Calculated properties

1. antipolar orthorhombic (Pbca) ZrO2 with Al on 12.5% of the cation sites and compensating vacancies on 3.12% of the O sites, clamped to the polar phase's (001) plane at -2% biaxial strain, in its own lowest orientation, one quasi-random Zr28Al4O62 cell: DFT (PBEsol) (remark: not checked against measurements; the polar phase is strongly distorted) ΔE relative to the polar Pca2_1 film 10.5 meV per formula unit
2. zinc-blende gallium arsenide in No. 216, O–Te complex (O_As–Te_As), charge +1, spin 1/2, about C1 symmetry, nucleus: As with 4 Ga at 2.42 to 2.46 Å, 2.46 Å from the atom with the most spin: r2SCAN on HSE06 geometries (remark: this charge is never the stable one; the isotropic part lacks core polarization; in a test radical the isotropic part was over 25% off the all-electron value) A_iso(⁷⁵As) 80.4 MHz, ⁷⁵As anisotropic hyperfine constant b (A∥ = a + 2b) 16.4 MHz
3. HfSiO4 (amorphous), reaction Si-O + NH3 → Si-NH2 + H-O of one molecule with one Si-O bond, representative scissile bond of 1.62 Å, attacked Si center 4-fold coordinated by O, departing O 2-fold by Si with a bond angle of 133°: r2SCAN+rVV10 (remark: not checked against measurements; a learned potential made the glass; other bonds change too; the search is unsure in glasses with a metal) E(pre-reaction complex) − E(empty glass) − E(free molecule) -0.79 eV
4. *CH3CH2OH → *CH2CH2OH + *H on C6H6*-precovered Mo(110), 1.7 C6H6* nm⁻², surface cell area 1.75 nm²: harmonic transition-state theory on r2SCAN+rVV10//rev-vdW-DF2 (remark: the same calculation in rev-vdW-DF2 missed its lab check on clean surfaces' barriers; any barrier to entering the layer is left out) log10 γ (reaction probability per gas-phase collision with the surface, no blocking by the layer, 300 °C) -2.2
5. amorphous In2O3, In atom (bonded to 5 O; 3.86 Å from the defect) at interstitial H (charge -1; as H on metal; nearest metals In at 1.9 Å, In at 2.0 Å, In at 2.8 Å, In at 3.3 Å and In at 3.6 Å): LAK on r2SCAN geometries (remark: such values missed their lab check, which had only other elements; a learned potential made the glass; usually not the lowest form at this charge) quadrupole coupling constant C_Q of ¹¹⁵In 90 MHz
6. clean germanium (100) surface with p(2×2) dimer buckling, band of the antisymmetric C-H stretch of CH3 bonded to C (7 modes per cell) at the reacting site after the step Hf(NEtMe)4 → Hf(NEtMe)3* + NEtMe*, cell area 1.3 nm²: DFT (PBEsol) (remark: not checked against measurements; another conformer than in r2SCAN+rVV10; the product may have lower forms) infrared intensity I⊥ (per cell, field perpendicular to the surface plane) 11 km/mol
7. alpha-alumina in No. 167, Pt at the Al position, spin magnetic moments of 1 and 0 μB in charge states -2 and -3, respectively: HSE06 hybrid DFT (remark: one charge is never the lowest (negative U); such barriers missed their lab check, and real ones can be far lower) ΔEb for electron capture, q = -2 (classical, from potential energy curves along the configuration coordinate) 0.03 eV, nonradiative electron capture barrier in the Marcus approximation, charge state -2 before capture 0.03 eV
8. amorphous In-Ga-O with In:Ga = 1:1, Ga atom (neighbours O at 1.82, 1.91, 1.94 and 2.03 Å; H at 1.62 Å; nearest metal Ga at 2.99 Å; 1.62 Å from the defect) at interstitial H (charge -1; as H on metal; nearest metals Ga at 1.6 Å, In at 2.0 Å, Ga at 2.7 Å, In at 2.7 Å and Ga at 3.3 Å): HSE06 on r2SCAN geometries (remark: such values missed their lab check; a learned potential made the glass; usually not the lowest form at this charge) gallium-71 quadrupolar coupling C_Q -10.5 MHz, asymmetry parameter η of the electric field gradient tensor 0.35